compound; symmetry; method; excess enthalpy over a mechanical mixture of Pm-3m RuAl and Pm-3m RhAl [meV/atom]
Ru2RhAl3; #164; rVV10; -28.12